DFT results

- Hg₄Zn₅CdS₆Te₄ in Cm: HSE06 hybrid DFT (remark: doubtful: it includes the strain energy of another functional's geometry) excess enthalpy over a mechanical mixture of R3m Hg₂Cd₃S₃Te₂ and R3m Hg₂Zn₃S₃Te₂ -1.639 meV per atom